Computed values

| compound | system | method | remark | log10 of the equilibrium fractional coverage by the intact molecule, ignoring reactions (250 °C) |
|---|---|---|---|---|
| a-SiO2 slab with 4.1 surface OH per nm² | butanoic acid adsorbed, 1.45 nm² supercell, gas pressure 10 Pa | transition-state theory on ωB97M-V//r2SCAN+rVV10 | not checked against measurements; one patch of a glass that a learned potential made; the slab has a lower form | -2.5 |
| amorphous Si3N4 with 4.3 NH2 and 4.3 NH per 100 Å² of surface | (diethylamino)trimethylsilane adsorbed, 1.16 nm² supercell, gas pressure 10 Pa | transition-state theory on r2SCAN+rVV10 | not checked against measurements; one patch of a glass that a learned potential made; the slab has a lower form | -7.1 |
| bare tungsten(110) | tris(dimethylamino)silane adsorbed, 1.13 nm² supercell, gas pressure 10 Pa | transition-state theory on r2SCAN+rVV10 | - | 0.0 |
| bare ruthenium(0001) | HfI4 adsorbed on a full inhibitor layer of trimethoxy(propyl)silane (bound by Si(nPr)(OMe)3 → SiC6H15O3* + ½ H2; 1.9 per nm²), less one molecule per cell,, 1.57 nm² supercell, gas pressure 10 Pa | transition-state theory on r2SCAN+rVV10 | not checked against measurements; with estimated vibrations | 0.0 |